Computed values

Task: estimate the PBE result for rock-salt chromium mononitride [Fm-3m] (-3% uniaxial strain along [111], other dimensions held) (remark: not the ground state).
Answer: mean distance to the nearest neighbour 2.055 Å, shortest distance from N to its first shell of neighbours 2.055 Å and longest distance from N to its first shell of neighbours 2.055 Å

Task: estimate the PBEsol result for YHg [Pm-3m] (on the lattice of YZn).
Answer: mean distance to the nearest neighbour 3.047 Å and mean distance from the Hg site to its 8 nearest neighbours 3.047 Å

Q: What does PBE+D3(BJ) give for TaMoSe4 [Cm] (+2% biaxial strain in the (100) plane, other dimensions held)?
A: The mean distance to the nearest neighbour is 2.566 Å, the shortest distance from Se to its first shell of neighbours is 2.559 Å and the longest distance from Se to its first shell of neighbours is 2.595 Å.

Task: estimate the PBEsol result for hcp cadmium metal (-4.5% biaxial strain in the (0001) plane, other dimensions held).
Answer: mean distance to the nearest neighbour 2.795 Å, shortest distance from Cd to its first shell of neighbours 2.795 Å and longest distance from Cd to its first shell of neighbours 3.244 Å

Q: What does r2SCAN+rVV10 give for lead monoxide [Cmce] (on the lattice of SnO)?
A: The mean distance to the nearest neighbour is 2.253 Å and the mean distance from the Pb site to its 4 nearest neighbours is 2.335 Å.

Q: What does PBEsol give for AlBNP [P3m1] (-3% biaxial strain in the (0001) plane, other dimensions held)?
A: The mean distance to the nearest neighbour is 1.737 Å, the shortest distance from B to its first shell of neighbours is 1.580 Å and the longest distance from B to its first shell of neighbours is 1.580 Å.

Task: estimate the r²SCAN result for famatinite-type Cu3SbSe4 (+4.5% shear strain between [110] and [001]).
Answer: mean distance to the nearest neighbour 2.420 Å, shortest distance from Se to its first shell of neighbours 2.394 Å and longest distance from Se to its first shell of neighbours 2.638 Å

Task: estimate the PBEsol result for SbInNi2O6 [R3] (+3% biaxial strain in the (0001) plane, other dimensions held).
Answer: mean distance to the nearest neighbour 2.067 Å, shortest distance from In to its first shell of neighbours 2.154 Å and longest distance from In to its first shell of neighbours 2.305 Å

Q: What does PBEsol give for TaV3O8 [Cmmm] (+1.6% biaxial strain in the (100) plane, other dimensions held)?
A: The mean distance to the nearest neighbour is 1.952 Å, the shortest distance from Ta to its first shell of neighbours is 2.001 Å and the longest distance from Ta to its first shell of neighbours is 2.005 Å.

Q: What does PBE give for a sheet of ZrTiSe4 (-1.6% biaxial strain in its plane)?
A: The mean distance to the nearest neighbour is 2.595 Å, the height between the outermost atoms is 3.233 Å, the shortest distance from Zr to its first shell of neighbours is 2.669 Å and the longest distance from Zr to its first shell of neighbours is 2.672 Å.

Q: What does PBEsol give for LiBaGaP2 [I-4m2] (+2% uniaxial strain along [001], other dimensions held)?
A: The mean distance to the nearest neighbour is 2.647 Å, the shortest distance from Ba to its first shell of neighbours is 3.377 Å and the longest distance from Ba to its first shell of neighbours is 3.377 Å.

Task: estimate the PBEsol result for Hf2VN3 [P2/m] (+2.4% biaxial strain in the (001) plane, other dimensions held).
Answer: mean distance to the nearest neighbour 2.177 Å, shortest distance from Hf to its first shell of neighbours 2.129 Å and longest distance from Hf to its first shell of neighbours 2.324 Å

Task: estimate the PBEsol result for lanthanum indate [R-3c] (+2% uniaxial strain along [0001], other dimensions held).
Answer: mean distance to the nearest neighbour 2.193 Å, shortest distance from O to its first shell of neighbours 2.162 Å and longest distance from O to its first shell of neighbours 2.319 Å

Q: What does LDA give for Hf2Zr2Ti3N7 [R3m] (+1.5% biaxial strain in the (0001) plane, other dimensions held)?
A: The mean distance to the nearest neighbour is 2.192 Å, the shortest distance from Zr to its first shell of neighbours is 2.252 Å and the longest distance from Zr to its first shell of neighbours is 2.263 Å.

Q: What does PBE give for a sheet of AgP2BiSe6 (+1.5% biaxial strain in its plane)?
A: The mean distance to the nearest neighbour is 2.362 Å, the height between the outermost atoms is 3.562 Å, the shortest distance from Se to its first shell of neighbours is 2.214 Å and the longest distance from Se to its first shell of neighbours is 2.217 Å.

Q: What does PBEsol give for RhCu3 [Cmmm] (+1.5% biaxial strain in the (001) plane, other dimensions held)?
A: The mean distance to the nearest neighbour is 2.590 Å, the shortest distance from Rh to its first shell of neighbours is 2.590 Å and the longest distance from Rh to its first shell of neighbours is 2.643 Å.

Task: estimate the PBE result for tetragonal potassium hexabromostannate (+2% uniaxial strain along [100], other dimensions held).
Answer: mean distance to the nearest neighbour 2.846 Å, shortest distance from K to its first shell of neighbours 3.512 Å and longest distance from K to its first shell of neighbours 3.853 Å

Q: What does PBEsol give for PbSi2C3 [P6_3mc] (+3% biaxial strain in the (11-20) plane, other dimensions held)?
A: The mean distance to the nearest neighbour is 1.963 Å, the shortest distance from Si to its first shell of neighbours is 1.875 Å and the longest distance from Si to its first shell of neighbours is 2.048 Å.

Task: estimate the PBEsol result for a sheet of SnPtSe4 (-1.2% biaxial strain in its plane).
Answer: mean distance to the nearest neighbour 2.531 Å, height between the outermost atoms 3.040 Å, shortest distance from Pt to its first shell of neighbours 2.502 Å and longest distance from Pt to its first shell of neighbours 2.506 Å

Task: estimate the PBE result for CaMg4Ta [P-6m2] (on the lattice of CaMg4Hf).
Answer: mean distance to the nearest neighbour 2.923 Å and mean distance from the Ta site to its 16 nearest neighbours 3.501 Å

Q: What does PBE give for a sheet of WSTe (+1% biaxial strain in its plane)?
A: The mean distance to the nearest neighbour is 2.545 Å, the height between the outermost atoms is 3.367 Å, the shortest distance from W to its first shell of neighbours is 2.452 Å and the longest distance from W to its first shell of neighbours is 2.731 Å.

Task: estimate the PBE result for VTiO4 [Cmmm] (on the lattice of GeTiO4).
Answer: mean distance to the nearest neighbour 1.935 Å and mean distance from the V site to its 6 nearest neighbours 1.933 Å

Q: What does PBEsol give for ordered PbSe0.5Te0.5 [Pmc2_1] (+3% biaxial strain in the (100) plane, other dimensions held)?
A: The mean distance to the nearest neighbour is 2.993 Å, the shortest distance from Te to its first shell of neighbours is 3.147 Å and the longest distance from Te to its first shell of neighbours is 3.406 Å.

Task: estimate the PBEsol result for a sheet of titanium diselenide.
Answer: mean distance to the nearest neighbour 2.534 Å, height between the outermost atoms 3.116 Å, lattice constant a 3.461 Å and mean distance from the Ti site to its 6 nearest neighbours 2.534 Å